We ran HSE06 on r2SCAN geometries on an O atom (bonded to 2 In and 1 Zn; 3.81 Å from the defect) at an O vacancy holding one H (charge -1; as H on metal; the missing O was bonded to 2 In and 1 Zn; nearest metals Zn at 1.8 Å, In at 2.3 Å, In at 2.3 Å, Ga at 3.2 Å and Ga at 3.7 Å) in amorphous InGaZnO4 of low density (4.75 g/cm³) (remark: such values missed their lab check; a learned potential made the glass; metals trap two of the electrons, and in HSE06 such forms are almost never as stable as charge +1) and found that its oxygen-17 quadrupolar coupling C_Q is 4.33 MHz.